DFT results

compound & symmetry & system & theory & remark & result \\
\hline
AlN(0001), with NH2 on three in four of the top Al atoms and NH3 on the rest & - & reaction MoO2Br2 → MoO2Br2* (in which the surface's N-H bond parts), 1.00 nm² cell, gas at 10 Pa & transition-state theory on HSE06-D3(BJ)//r2SCAN+rVV10 & r2SCAN+rVV10 missed its lab check on sticking probabilities; includes a surface proton's move; the polar slab has an unscreened field; with estimated vibrations & lg(k/s⁻¹) for the reaction starting from the adsorbed state, 250 °C 5.5 \\
bare Pt(111) surface & - & dimethylbis(methylcyclopentadienyl)hafnium adsorbed, slab cell with a surface area of 1.07 nm² & r2SCAN+rVV10 & a lower, reacted state exists; its electronic state is in doubt & d_min(Hf_molecule–Pt_surface) 2.84 Å; d_min(C_molecule–Pt_surface) 2.09 Å; maximum Hf-C bond elongation upon adsorption 17 %; net Bader charge on the adsorbed molecule 0.81 e \\
unsupported 8-cation-layer (110) slab cleaved from ferroelectric o-Hf₀.₅Zr₀.₅O₂ (Pca21) & - & P ∥ c, alternating Hf/Zr planes, 1 H₂O(ads)/37 Å² on each face & r2SCAN+rVV10 & not checked against measurements; sensitive to the arrangement of H & magnitude of the vacuum-level offset between the two faces 0.01 eV; ionization potential change ΔI compared with the bare slab (bulk valence band top to vacuum level, both faces averaged) 0.27 eV \\
amorphous In-Ga oxide (In:Ga = 3:1) & - & O atom (neighbours Ga at 1.88 Å (which has 4 O), Ga at 1.94 Å (5 O), In at 2.12 Å (5 O); 2.93 Å from the defect) at an O vacancy (charge 0; the missing O was bonded to 3 In and 1 Ga; nearest metals Ga at 1.6 Å, In at 1.9 Å, In at 2.4 Å, In at 2.5 Å and In at 3.7 Å) & HSE06 on r2SCAN geometries & such values missed their lab check; a learned potential made the glass & ¹⁷O quadrupole coupling constant (C_Q) 6.76 MHz; asymmetry parameter of the nuclear quadrupole interaction 0.36 \\
the reaction cyclo[CH(SiI3)CHCHCHCH]* → cyclo[CH(SiI2)CHCHCHCH]* + I* on Si-terminated IrSi(011) (axes b < a < c) & - & - & rev-vdW-DF2 & - & r(I···Si) of the scissile bond in the transition structure 3.11 Å; absolute value of the transition-state imaginary frequency, frozen slab 28 cm^-1; transition-state net Bader charge of the adsorbate -1.47 e; ΔE_ZPE‡ for the forward reaction -0.06 eV \\
CO⁺ + Fe(CO) + 2e⁻ fragmentation channel of gas-phase Fe(CO)₂ under electron impact & - & - & r2SCAN-D4//ωB97X-D3(BJ) & not checked against measurements; a ground state's spin is unsure & 0 K thermochemical threshold energy 15.37 eV \\
aqueous HCl + Si(OH)₃(OHf(OH)₃) reaction that gives Si(OH)₄ + HfCl(OH)₃ & - & pure water as a continuum only, non-dissociated solutes at 1 mol/L & PBE0-D3(BJ)/SMD//B3LYP-D4 & checked against only a few measurements & Δ_rG(25 °C) -30.5 kJ mol⁻¹ \\
the gas-phase dissociative ionization e⁻ + ZrCpH → ZrCp + H⁺ + 2 e⁻ & - & - & r2SCAN-D4//ωB97X-D3(BJ) & not checked against measurements; a ground state's spin is unsure & 0 K thermochemical threshold energy 16.66 eV \\
Ru (ruthenium metal) & P6₃/mmc, hexagonal & hop of a single Pt impurity into an adjacent Ru vacancy, jump vector (1, 1, 0) in fractional coordinates, jump length 2.7 Å & RPBE + a wind-force scattering model & the same calculation in r2SCAN missed its lab check; its sign is often wrong in transition metals & electron-wind coefficient K = Z*_wind ρ for current along the jump (negative for a push along the electron flow) -25 uOhm cm \\
Ti at the Cu(111)/bcc Ta(110) coincidence interface & - & one solute per 0.78 nm² of interface, lattice-matched at 14:10 surface cells with a 10.2° twist, mismatch strain of 3.1% and -2.7% taken up by Ta & DFT (PBEsol) & not checked against measurements; an idealized interface, with no sites tried inside the Ta & lowest segregation energy, referenced to a substitutional site in bulk Cu (negative values favour segregation) -0.31 eV \\
α-aluminum trifluoride & - & As_Al, chemical potentials referenced to the elemental phases & HSE06 hybrid DFT & not checked against measurements & formation energy at the VBM for charge state -3 35.84 eV \\
interstitial C segregated to the NiAl(110)/α-quartz SiO₂(0001) interface with O termination of the SiO₂ & - & one solute per 1.74 nm² of interface, lattice-matched at 15:8 surface cells with a 30° twist, mismatch strain of 2.9% and 0.8% taken up by SiO₂ & RPBE & not checked against measurements; an idealized interface, with no sites tried inside the SiO2; the partner has distorted & E_seg at the most stable site, relative to a bulk NiAl interstitial site (negative = bound) -2.04 eV \\